{"compound": "antiperovskite Mn₃NRh", "method": "r²SCAN", "highest magnetic moment on any atom [Bohr magnetons]": 3.17, "μ_0M [T]": 0.00, "absolute spin polarisation at the Fermi level [%]": 0.00, "energy by which FM order is favored over the best competing order [meV per magnetic atom]": -193}
{"compound": "Al₂Co₃Sc", "space_group": "P-3m1", "method": "r²SCAN", "highest magnetic moment on any atom [Bohr magnetons]": 0.76, "μ_0M [T]": 0.00, "absolute spin polarisation at the Fermi level [%]": 0.00, "energy by which FM order is favored over the best competing order [meV per magnetic atom]": -11}
{"compound": "IrN₃Sr₃", "space_group": "P6₃/m", "method": "r²SCAN", "highest magnetic moment on any atom [Bohr magnetons]": 0.17, "μ_0M [T]": 0.08, "absolute spin polarisation at the Fermi level [%]": 66}
{"compound": "Y2Ir2O7", "space_group": "Fd-3m", "method": "r²SCAN", "highest magnetic moment on any atom [Bohr magnetons]": 0.50, "μ_0M [T]": 0.18, "absolute spin polarisation at the Fermi level [%]": 88, "energy by which FM order is favored over the best competing order [meV per magnetic atom]": 7}
{"compound": "GeSi₂Tb₅", "space_group": "I4/mcm", "method": "r²SCAN", "remark": "4f moments left out; the magnetic order is undecided", "highest magnetic moment on any atom [Bohr magnetons]": 0.18, "μ_0M [T]": 0.08, "absolute spin polarisation at the Fermi level [%]": 52, "energy by which FM order is favored over the best competing order [meV per magnetic atom]": 2}
{"compound": "Cs₂Se₃V", "space_group": "Cmcm", "method": "r²SCAN", "remark": "the magnetic order is undecided", "highest magnetic moment on any atom [Bohr magnetons]": 1.12, "μ_0M [T]": 0.06, "energy by which FM order is favored over the best competing order [meV per magnetic atom]": 0.0}
{"compound": "manganese sulfide (MnS)", "space_group": "P6₃/mmc", "method": "r²SCAN", "highest magnetic moment on any atom [Bohr magnetons]": 4.24, "μ_0M [T]": 0.00, "energy by which FM order is favored over the best competing order [meV per magnetic atom]": -220.9, "measured": "MnS (α, Fm-3m): ordered moment 5 μB (for Mn, low temperature, neutron diffraction)"}
{"compound": "MoTi₃V", "space_group": "P2₁/m", "method": "r²SCAN", "highest magnetic moment on any atom [Bohr magnetons]": 1.64, "μ_0M [T]": 0.00, "absolute spin polarisation at the Fermi level [%]": 0.00, "energy by which FM order is favored over the best competing order [meV per magnetic atom]": -57}